First-principles data

Crystal & Functional & Result \\
\hline
cubic CuI(110) grown on Ca₃WO₆(001) & r2SCAN+rVV10 with HSE06 band edges & VBO (CuI − Ca₃WO₆) 2.28 eV; CBO (CuI − Ca₃WO₆) 0.213 eV \\
R3m InSe(0001) on P63/mmc MoTe2(0001), fit 2 & r2SCAN+rVV10 with HSE06 band edges & VBO (InSe − MoTe₂) -0.459 eV; CBO (InSe − MoTe₂) -0.544 eV \\
Pn-3m SiC2N4(111) on P-3m1 HfS2(0001) & r2SCAN+rVV10 with HSE06 band edges & VBO (SiC₂N₄ − HfS₂) -0.743 eV; CBO (SiC₂N₄ − HfS₂) 2.97 eV \\
SrN₆(001) grown on SnSe(010) [Cmcm] & r2SCAN+rVV10 with HSE06 band edges & VBO (SrN₆ − SnSe) -3.71 eV; CBO (SrN₆ − SnSe) 0.711 eV \\
Cu₂O(111) grown on MgAl₂Se₄(0001) & r2SCAN+rVV10 with HSE06 band edges & VBO (Cu₂O − MgAl₂Se₄) 0.466 eV; CBO (Cu₂O − MgAl₂Se₄) 0.460 eV \\
NbRuSb(110) grown on BAs(110) & r2SCAN+rVV10 with HSE06 band edges & VBO (NbRuSb − BAs) -0.0640 eV; CBO (NbRuSb − BAs) -0.825 eV \\
P63mc CdSe(10-10) on Fm-3m CaO(100) & r2SCAN+rVV10 with HSE06 band edges & VBO (CdSe − CaO) 0.772 eV; CBO (CdSe − CaO) -3.08 eV \\
As₂Se₃(010) grown on MoSe₂(0001), coincidence cell 2 & r2SCAN+rVV10 with HSE06 band edges & VBO (As₂Se₃ − MoSe₂) -0.267 eV; CBO (As₂Se₃ − MoSe₂) 0.296 eV \\
Sr₂Si(100) grown on MgTa₂O₆(101) & r2SCAN+rVV10 with HSE06 band edges & VBO (Sr₂Si − MgTa₂O₆) 4.00 eV; CBO (Sr₂Si − MgTa₂O₆) 0.347 eV \\
BaBr₂(001) grown on rhombohedral Al₂O₃(112̄3), coincidence cell 4 & r2SCAN+rVV10 with HSE06 band edges & VBO (BaBr₂ − Al₂O₃) 0.997 eV; CBO (BaBr₂ − Al₂O₃) -2.01 eV \\
InP(110) grown on Lu₂O₃(110) & r2SCAN+rVV10 with HSE06 band edges & VBO (InP − Lu₂O₃) 1.86 eV; CBO (InP − Lu₂O₃) -2.48 eV \\
PbZrO₃(011) grown on TiO₂(100) [P4₂/mnm] & r2SCAN+rVV10 with HSE06 band edges & VBO (PbZrO₃ − TiO₂) 0.827 eV; CBO (PbZrO₃ − TiO₂) 0.986 eV \\